When gaseous MnO(OH)2 (name: dihydroxooxomanganese) is calculated with ωB97X-D3(BJ), the shortest Mn–O bond length (central atom to ligand) is 1.561 Å, the longest centre–ligand distance r<sub>max</sub>(Mn–O) is 1.761 Å, the O-Mn-O bond angle (min.) is 119 degrees and the largest angle subtended at Mn by two O atoms is 122 degrees.